DFT results

* (11-20) Ti2Sn surface (P63/mmc), 9.4 Å thin film: DFT-PBEsol mean nearest-neighbour (NN) spacing 2.758 Å, height difference between the highest and lowest nuclei in the film 7.721 Å, shortest interatomic distance 2.723 Å
* (0 0 1) tetragonal Cs2AgF4 surface, 7.4 Å thin film: DFT-PBE mean nearest-neighbour (NN) spacing 2.474 Å, height difference between the highest and lowest nuclei in the film 4.364 Å, shortest interatomic distance 2.182 Å
* Ni (nickel), thin (111)-oriented layer, t ≈ 10 Å, outermost Ni atoms replaced with Au: DFT-PBE mean nearest-neighbour (NN) spacing 2.475 Å, thickness excluding van der Waals radii 9.065 Å
* MoGeSi (Cmmm), (010) surface, 12.1 Å film: DFT-PBE mean nearest-neighbour (NN) spacing 2.590 Å, height difference between the highest and lowest nuclei in the film 11.25 Å, shortest interatomic distance 2.415 Å
* (1 0 0) Pb2SnSe2Te surface (Imm2), 4.4 Å thin film: DFT-PBEsol mean nearest-neighbour (NN) spacing 2.810 Å, height difference between the highest and lowest nuclei in the film 2.385 Å, shortest interatomic distance 2.726 Å
* (1 0 0) Hf3Ge2 surface (P4/mbm), 3.6 Å thin film: DFT-PBE mean nearest-neighbour (NN) spacing 2.773 Å, height difference between the highest and lowest nuclei in the film 2.097 Å, shortest interatomic distance 2.664 Å
* (10-10) wurtzite gallium nitride surface (P63mc), 8.3 Å thin film: DFT-PBEsol mean nearest-neighbour (NN) spacing 1.875 Å, height difference between the highest and lowest nuclei in the film 6.410 Å, shortest interatomic distance 1.814 Å
* SnSb2Te4 (R-3m), sheet, 1 layer: rev-vdW-DF2 mean nearest-neighbour (NN) spacing 3.066 Å, thickness excluding van der Waals radii 11.15 Å, unit-cell edge length a 4.331 Å
* Sn2GeSe6 (R-3), nanosheet, N = 3 layers: PBE+D3(BJ) mean nearest-neighbour (NN) spacing 2.618 Å, thickness excluding van der Waals radii 15.07 Å, average layer-to-layer distance 5.970 Å
* CaSr3, thin (111)-oriented layer, t ≈ 14 Å, outermost Ca atoms replaced with Y: DFT-PBE mean nearest-neighbour (NN) spacing 3.961 Å, thickness excluding van der Waals radii 10.12 Å, nearest-neighbour separation between a substitutional atom and the host film 3.830 Å
* (1 1 0) rock-salt manganese(II) oxide surface, 6.3 Å thin film: DFT-PBE (remark: not the ground state) mean nearest-neighbour (NN) spacing 2.081 Å, height difference between the highest and lowest nuclei in the film 4.538 Å, shortest interatomic distance 2.040 Å
* W2MoS3Se3 (Cm), nanosheet, 1 layer thick: r2SCAN+D3(BJ) mean nearest-neighbour (NN) spacing 2.442 Å, thickness excluding van der Waals radii 3.408 Å, unit-cell edge length a 3.239 Å, unit-cell parameter b 16.80 Å
* (1 0 0) Cs2SnBrCl5 surface (I4mm), 11.1 Å thin film: DFT-PBEsol mean nearest-neighbour (NN) spacing 2.715 Å, height difference between the highest and lowest nuclei in the film 10.79 Å, shortest interatomic distance 2.428 Å
* (0 0 1) MnP-type nickel monosilicide surface (Pnma), 8.3 Å thin film: DFT-PBEsol mean nearest-neighbour (NN) spacing 2.254 Å, height difference between the highest and lowest nuclei in the film 6.774 Å, shortest interatomic distance 2.216 Å
* InGaSe2 (Cm), nanosheet, 1 layer thick: PBE+D3(BJ) mean nearest-neighbour (NN) spacing 2.532 Å, thickness excluding van der Waals radii 5.328 Å, unit-cell edge length a 3.897 Å, unit-cell parameter b 6.786 Å
* Cu2Sb-type MnAlGe (P4/nmm), (100) surface, 7.7 Å film: DFT-PBEsol mean nearest-neighbour (NN) spacing 2.477 Å, height difference between the highest and lowest nuclei in the film 6.083 Å, shortest interatomic distance 2.439 Å
* TiGe2 (Immm), (010) surface, 7.0 Å film: DFT-PBEsol mean nearest-neighbour (NN) spacing 2.704 Å, height difference between the highest and lowest nuclei in the film 5.403 Å, shortest interatomic distance 2.668 Å
* (1 1 0) Ti2CN surface (P4/mmm), 6.4 Å thin film: DFT-PBE mean nearest-neighbour (NN) spacing 2.094 Å, height difference between the highest and lowest nuclei in the film 4.420 Å, shortest interatomic distance 2.023 Å
* (1 0 0) PbSi2Ge3 surface (I-4m2), 8.2 Å thin film: DFT-PBE mean nearest-neighbour (NN) spacing 2.535 Å, height difference between the highest and lowest nuclei in the film 6.543 Å, shortest interatomic distance 2.412 Å
* 3R-niobium disulfide, nanosheet, N = 2 layers: PBE+D3(BJ) mean nearest-neighbour (NN) spacing 2.468 Å, thickness excluding van der Waals radii 9.074 Å, average layer-to-layer distance 5.937 Å
* (1 0 0) Cd4HgTe5 surface (Imm2), 4.6 Å thin film: DFT-PBEsol mean nearest-neighbour (NN) spacing 2.746 Å, height difference between the highest and lowest nuclei in the film 2.889 Å, shortest interatomic distance 2.745 Å
* (1 0 0) MnFe5 surface (C2/m), 3.4 Å thin film: DFT-PBEsol mean nearest-neighbour (NN) spacing 2.294 Å, height difference between the highest and lowest nuclei in the film 2.188 Å, shortest interatomic distance 2.236 Å
* (0 1 0) WMo2 surface (C2/m), 4.4 Å thin film: DFT-PBEsol mean nearest-neighbour (NN) spacing 2.550 Å, height difference between the highest and lowest nuclei in the film 2.038 Å, shortest interatomic distance 2.549 Å
* beta-magnesium chloride, nanosheet, 1 layer thick: rVV10 mean nearest-neighbour (NN) spacing 2.522 Å, thickness excluding van der Waals radii 2.765 Å, unit-cell edge length a 3.654 Å